Calculated properties

compound, symmetry, method, hole effective mass (harmonic mean over directions) [m0], G_Hill [GPa], Young's modulus E in the Hill approximation [GPa], VRH Poisson's ratio
orthorhombic GaAlSe3, Cmc21, rVV10, 0.407, 18.00, 46.65, 0.296